Simulation summary

1. diffusion of the pair of substitutional Mo and a vacancy on Al sites along the Σ5 (210)[001] symmetric tilt grain boundary in L12 Al3Sc: r2SCAN (remark: not checked against measurements) segregation energy from the same defect in bulk Al3Sc (negative if bound) -1.35 eV
2. diffusion of the Al vacancy along the coincidence interface of Al3Sc(111) with N-terminated wurtzite AlN(000-1), matched at 4:13 surface cells, rotated by 13.9°, AlN strained by 3.2% and 3.2%: RPBE (remark: the same calculation in r2SCAN missed its lab check; an idealized interface) segregation energy from the same defect in bulk Al3Sc (negative if bound) -0.61 eV